{"compound": "P213 RuSi(100) on C2/m CuNbO3(110)", "method": "r²SCAN+rVV10", "work of interfacial separation [J/m²]": 1.76, "shortest interatomic distance across the interface [Å]": 1.71, "potential step due to the interface dipole [eV]": -0.33}
{"compound": "orthorhombic Y₃TaO₇(010) on orthorhombic Bi₂GeO₅(100)", "method": "r²SCAN+rVV10", "work of interfacial separation [J/m²]": 1.35, "shortest interatomic distance across the interface [Å]": 2.10, "potential step due to the interface dipole [eV]": 0.52}
{"compound": "hexagonal WS₂(0001) on tetragonal PtS(112)", "method": "r²SCAN+rVV10", "work of interfacial separation [J/m²]": 0.38, "shortest interatomic distance across the interface [Å]": 3.09, "potential step due to the interface dipole [eV]": -0.20}
{"compound": "I4/mmm Pt2Si(112) on P-4m2 Si3Ge(112) [diamond structure (110)]", "method": "r²SCAN+rVV10", "remark": "this method failed a lab check: work of separation", "work of interfacial separation [J/m²]": 2.87}
{"compound": "P4/nmm TmOI(001) on Fm-3m PbSe(100)", "method": "r²SCAN+rVV10", "work of interfacial separation [J/m²]": 0.27, "shortest interatomic distance across the interface [Å]": 3.71, "potential step due to the interface dipole [eV]": -0.21}
{"compound": "cubic Mg₂Si(110) on tetragonal AgInTe₂(110)", "method": "r²SCAN+rVV10", "work of interfacial separation [J/m²]": 1.30, "shortest interatomic distance across the interface [Å]": 2.49, "potential step due to the interface dipole [eV]": -0.48}
{"compound": "orthorhombic AlInN₂(100) [wurtzite (11-20)] on cubic K₂Te(110)", "method": "r²SCAN+rVV10", "work of interfacial separation [J/m²]": 0.65, "shortest interatomic distance across the interface [Å]": 2.83, "potential step due to the interface dipole [eV]": 0.76}
{"compound": "film of TiN(001) on HfSiO₄(100) (zircon type)", "method": "r²SCAN+rVV10", "remark": "this method failed a lab check: a work of adhesion's change between two substrates", "work of separation (WoS) [J/m²]": 0.72, "work of adhesion W_ad (at most 2γ_metal) [J/m²]": 0.72, "equilibrium wetting angle θ_eq [degrees]": 126}
{"compound": "tetragonal CuAl₂(110) on cubic CdS(110)", "method": "r²SCAN+rVV10", "remark": "this method failed a lab check: work of separation", "work of interfacial separation [J/m²]": 1.14}
{"compound": "cubic BaF₂(110) on orthorhombic BaCl₂(100)", "method": "r²SCAN+rVV10", "work of interfacial separation [J/m²]": 0.36, "shortest interatomic distance across the interface [Å]": 2.50, "potential step due to the interface dipole [eV]": -1.96}
{"compound": "tetragonal ZnGeAs₂(100) on cubic Si(100), fit 2", "method": "r²SCAN+rVV10", "work of separation (WoS) [J/m²]": 1.63, "shortest interatomic distance across the interface [Å]": 2.37, "interface dipole barrier [eV]": 0.08}
{"compound": "R-3m PtCoO2(0001) on Pnma Ni2Si(001)", "method": "r²SCAN+rVV10", "work of interfacial separation [J/m²]": 5.71, "shortest interatomic distance across the interface [Å]": 2.28, "contact potential difference (CPD) [eV]": 0.31}